| Compound | Space group | System | Theory | Deformation potential constant E_1 for electrons [eV] |
|---|---|---|---|---|
| Ga3O3(AsO4) | R3m | - | strained cells' levels (r2SCAN, without spin-orbit coupling) | 7.5 |
| CdAlSbTe | #160 | - | strained cells' levels (r2SCAN, without spin-orbit coupling) | 6.7 |
| Ca3SnSe4 | #166 | temperature: 600, bands: hse06, carriers: electrons, doping: 19 | strained cells' levels (r2SCAN, without spin-orbit coupling) | 3.4 |
| Cd2ZnSe3 | #44 | - | strained cells' levels (r2SCAN, without spin-orbit coupling) | 4.7 |
| aluminum monoxycarbide | #166 | - | strained cells' levels (r2SCAN, without spin-orbit coupling) | 4.1 |
| tungsten sulfoselenide | #164 | - | strained cells' levels (r2SCAN, without spin-orbit coupling) | 2.5 |
| Sr3AlO4F | #140 | - | strained cells' levels (r2SCAN, without spin-orbit coupling) | 6.1 |
| galenobismutite (PbBi2S4) | - | - | strained cells' levels (r2SCAN, without spin-orbit coupling) | 1.9 |
| BiGaO3 | #54 | - | strained cells' levels (r2SCAN, without spin-orbit coupling) | 1.4 |
| AgBi2Se3Cl | P21/m | - | strained cells' levels (r2SCAN, without spin-orbit coupling) | 1.8 |
| Ca3Al2P4 | #15 | - | strained cells' levels (r2SCAN, without spin-orbit coupling) | 3.1 |
| CuHg2AlTe4 | I-4 | temperature: 300, bands: hse06, carriers: electrons, doping: 19 | strained cells' levels (r2SCAN, without spin-orbit coupling) | 6.2 |
| ZrSnSe4 | #44 | - | strained cells' levels (r2SCAN, without spin-orbit coupling) | 3.0 |
| Bi3InS6 | R3m | - | strained cells' levels (r2SCAN, without spin-orbit coupling) | 4.6 |
| Ga4SnO8 | #12 | - | strained cells' levels (r2SCAN, without spin-orbit coupling) | 7.4 |
| MgCdGe2P4 | #82 | - | strained cells' levels (r2SCAN, without spin-orbit coupling) | 2.5 |
| MgZnTe2 | #115 | - | strained cells' levels (r2SCAN, without spin-orbit coupling) | 3.9 |
| Y6WO12 | #148 | - | strained cells' levels (r2SCAN, without spin-orbit coupling) | 1.6 |
| ScInTe3 | #36 | - | strained cells' levels (r2SCAN, without spin-orbit coupling) | 1.6 |
| strontianite (strontium carbonate) | - | - | strained cells' levels (r2SCAN, without spin-orbit coupling) | 1.8 |
| Ga2SiTe | #122 | - | strained cells' levels (r2SCAN, without spin-orbit coupling) | 2.3 |
| CuZn2GaTe4 | #121 | - | strained cells' levels (r2SCAN, without spin-orbit coupling) | 5.1 |
| CdBeTe2 | #122 | - | strained cells' levels (r2SCAN, without spin-orbit coupling) | 4.2 |
| Bi3SbO7 | #2 | - | strained cells' levels (r2SCAN, without spin-orbit coupling) | 2.8 |
| AgIn3P2Te2 | #115 | - | strained cells' levels (r2SCAN, without spin-orbit coupling) | 5.6 |
| As2Te2Se | #166 | - | strained cells' levels (r2SCAN, without spin-orbit coupling) | 4.5 |
| Na2CdSnS4 | #82 | - | strained cells' levels (r2SCAN, without spin-orbit coupling) | 1.5 |
| CuPt-ordered GaAlAs2 | R3m | - | strained cells' levels (r2SCAN, without spin-orbit coupling) | 6.1 |
| Ce3Pt3Sb4 | #220 | - | strained cells' levels (r2SCAN, without spin-orbit coupling) | 1.4 |
| In2AlSb3 | I-4m2 | - | strained cells' levels (r2SCAN, without spin-orbit coupling) | 7.5 |
| LaBiO4 | #15 | - | strained cells' levels (r2SCAN, without spin-orbit coupling) | 2.0 |
| Al4Bi3As | #215 | - | strained cells' levels (r2SCAN, without spin-orbit coupling) | 5.9 |